First-principles data

Ga₂In₃P₂Sb₃ in R3m, #160, +1% uniaxial strain along [0001], other dimensions held by HSE06 → calculated bandgap 0.00 eV